Calculated properties

DFT-PBEsol gives a 2D form of HfSnSe2Te2 (remark: doubtful) an average DOS within approximately ±0.2 eV of the Fermi level of 0.204 states/eV per atom.
DFT (LDA) gives LiPt7 in Fm-3m, cubic an average DOS within approximately ±0.2 eV of the Fermi level of 1.125 states/eV per atom, a modulus of rigidity (Hill average) of 100.8 GPa, an E_Hill of 269.1 GPa, an elastic constant C11 of 372.8 GPa, an elastic constant C12 of 221.9 GPa and an elastic constant C44 of 122.3 GPa.
DFT-PBEsol predicts that ZrSe in P6_3/mmc, hexagonal (on the lattice of ZrTe) has an average DOS within approximately ±0.2 eV of the Fermi level of 0.487 states/eV per atom.
DFT (LDA) predicts that antiperovskite La3InN (-1% biaxial strain in the (001) plane) has an average DOS within approximately ±0.2 eV of the Fermi level of 0.531 states/eV per atom.
r2SCAN+rVV10 predicts that CuSn3O4 in P4mm, tetragonal (-1.6% biaxial strain in the (001) plane) has an average DOS within approximately ±0.2 eV of the Fermi level of 0.190 states/eV per atom.
r2SCAN+D3(BJ) predicts that ReSSe in R3m, rhombohedral has an average DOS within approximately ±0.2 eV of the Fermi level of 0.910 states/eV per atom and an average band velocity magnitude at E_F of 2.555 10⁵ m/s.
DFT (LDA) predicts that SrTiPt2Ga2 in Imm2, orthorhombic (at 2 GPa) has an average DOS within approximately ±0.2 eV of the Fermi level of 0.699 states/eV per atom.
optB88-vdW predicts that WC-type TaAs (+3% biaxial strain in the (0001) plane) has an average DOS within approximately ±0.2 eV of the Fermi level of 0.181 states/eV per atom, an average band velocity magnitude at E_F of 3.574 10⁵ m/s, an E_strained − E_unstrained of 22.36 meV per atom and an average in-plane normal stress (+ tensile, − compressive) of 6.406 GPa.
SCAN gives Zr4Al2CN in P-3m1 an average DOS within approximately ±0.2 eV of the Fermi level of 0.359 states/eV per atom.
DFT (r2SCAN) gives Na4RuPtSb4 in C2/m, monoclinic (+0.75% uniaxial strain along [010]) an average DOS within approximately ±0.2 eV of the Fermi level of 0.341 states/eV per atom.
Experimentally, SrRuO3 (perovskite, Pnma) has an ordered moment of 1.4 μB (for Ru, neutron diffraction). DFT-PBEsol predicts that tetragonal SrRuO3 in I4/mcm, tetragonal has an average DOS within approximately ±0.2 eV of the Fermi level of 0.535 states/eV per atom, a spin polarization around the Fermi energy of -20.10 % and a highest spin moment of any atom of 0.862 μB.
DFT-PBE gives Li2BiNbS6 in R3 (on the lattice of Li2TaNbS6) an average DOS within approximately ±0.2 eV of the Fermi level of 0.566 states/eV per atom.
AM05 gives Pd2Ni2SiGe3 in Pm, monoclinic (+1.5% uniaxial strain along [100]) an average DOS within approximately ±0.2 eV of the Fermi level of 0.359 states/eV per atom.
DFT-PBEsol gives InBi in Fm-3m, cubic an average DOS within approximately ±0.2 eV of the Fermi level of 0.636 states/eV per atom and an average band velocity magnitude at E_F of 10.89 10⁵ m/s.
AM05 predicts that Li2PdIn in F-43m, cubic (on the lattice of Li2PdAl) has an average DOS within approximately ±0.2 eV of the Fermi level of 0.332 states/eV per atom and an average band velocity magnitude at E_F of 9.537 10⁵ m/s.
DFT (r2SCAN) predicts that IrNiSi in F-43m, cubic has an average DOS within approximately ±0.2 eV of the Fermi level of 0.787 states/eV per atom and an average band velocity magnitude at E_F of 3.739 10⁵ m/s.